DFT results

ordered Hf0.5Zr0.5O2 (space group Pc, no. 7), point defect V(Hf), M_tot = 0 μ_B at q = 0, M_tot = 1 μ_B at q = -1 by HSE (remark: the same atoms are lower as another defect; a lower electronic state was found; the host also self-traps holes; such energies were too low in their lab check) -> vertical hole photoionization energy of the defect in charge state 0 5.57 eV
quartz (silicon dioxide) (space group P3_221, no. 154), (F(O) + H(i)) complex, spin-polarized, total moment 0 μB at charge state +2 and 1 μB at charge state +1, not the lowest-energy structure but a metastable one at charge state +1 by DD-r2SCAN (remark: one charge is never the lowest (negative U); the pair isn't bound at some charges; such values missed their lab check) -> vertical excitation energy from the defect level to the CBM, initial charge state +1 7.26 eV, vertical optical emission energy, defect to valence band, charge +1 before capture 3.32 eV
monoclinic HfO2 (space group P21/c), vacancy of O next to a vacancy of O, on the O site with 4 Hf neighbours at a mean 2.20 Å and the O site with 4 Hf neighbours at a mean 2.20 Å, net spin 1 μB at charge -1 and 0 μB at charge -2 by HSE (remark: the spin is unsure; such energies were too low in their lab check) -> vertical excitation energy from the defect level to the CBM, initial charge state -2 1.04 eV
β-gallium(III) oxide (space group C2/m, no. 12), (Li(Ga) + V(O)) complex, Ga site with 4 O neighbours at a mean 1.84 Å and O site with 3 Ga neighbours at a mean 1.91 Å, magnetic moment 2 μ_B at q = +2 and 1 μ_B at q = +1 by HSE (remark: the host also self-traps holes; such energies were too low in their lab check) -> vertical hole photoionization energy of the defect in charge state +2 1.89 eV